DFT results

According to r²SCAN + SOC, HfCoRh2 (P4/mmm) has a magnetic anisotropy constant of 0.18 MJ/m³ and a magnetic anisotropy energy of 0.066 meV per magnetic atom. According to r²SCAN + SOC, ZrCoNi2 (P4/mmm) has a magnetic anisotropy constant of 0.16 MJ/m³ and a magnetic anisotropy energy of 0.050 meV per magnetic atom. At the r²SCAN + SOC level, LaMnNiGe2 (I-4m2) shows a magnetic anisotropy constant of -0.32 MJ/m³ and a magnetic anisotropy energy of -0.19 meV per magnetic atom. According to r²SCAN + SOC, Heusler Co2ZnGe has a magnetic anisotropy constant of -0.17 MJ/m³ and a magnetic anisotropy energy of -0.024 meV per magnetic atom. At the r²SCAN + SOC level, MnFe2Zn (P4/mmm) shows a magnetic anisotropy constant of -0.82 MJ/m³ and a magnetic anisotropy energy of -0.088 meV per magnetic atom. According to r²SCAN + SOC, TaFe5 (Cmmm) has a magnetic anisotropy constant of 1.12 MJ/m³, a magnetic anisotropy energy of 0.10 meV per magnetic atom, a magnetic anisotropy field of 1.7 T, a magnetic hardness parameter of 0.71 and a bound on the energy product of 552 kJ/m³. According to r²SCAN + SOC, Sr6ScCr(BO3)6 (R-3) has a magnetic anisotropy constant of -0.0025 MJ/m³ and a magnetic anisotropy energy of -0.0059 meV per magnetic atom. According to r²SCAN + SOC, Li2TiVO4 (P2/m) has a magnetic anisotropy constant of 0.038 MJ/m³ and a magnetic anisotropy energy of 0.017 meV per magnetic atom. At the r²SCAN + SOC level, MnRh4Zn2Ge (P4/mmm) shows a magnetic anisotropy constant of 0.29 MJ/m³ and a magnetic anisotropy energy of 0.20 meV per magnetic atom. According to r²SCAN + SOC, Nb4FeNi (P4/mcc) has a magnetic anisotropy constant of -1.25 MJ/m³ and a magnetic anisotropy energy of -0.74 meV per magnetic atom. According to r²SCAN + SOC, Y3Co2Au (P4/mmm) has a magnetic anisotropy constant of -0.97 MJ/m³ and a magnetic anisotropy energy of -0.38 meV per magnetic atom. At the r²SCAN + SOC level, K3Gd(PO4)2 (P21/m) shows a magnetic anisotropy constant of 0.073 MJ/m³ and a magnetic anisotropy energy of 0.090 meV per magnetic atom.